DFT results

Mg-doped polar orthorhombic ZrO2 (Pca2₁) with Mg on 6.25% of cation sites and charge-compensating vacancies on 3.12% of O sites, (001) film, in-plane biaxial strain +2%, a single quasi-random Zr30Mg2O62 configuration
functional: r2SCAN+rVV10
volume per cation site: 34.79 Å³
mean polar displacement of the anions from their fluorite sites: 0.216 Å
mean in-plane stress (positive if tensile): 7.4 GPa

AlN:Sc (33.3 cat%), layered hexagonal structure with the layers fixed flat, lattice-matched in plane to wurtzite (0001), biaxially strained by +2%, one SQS supercell (Al32Sc16N48)
functional: r2SCAN+rVV10
volume per cation site: 21.07 Å³
c/a ratio: 1.321
mean in-plane stress (positive if tensile): -13.9 GPa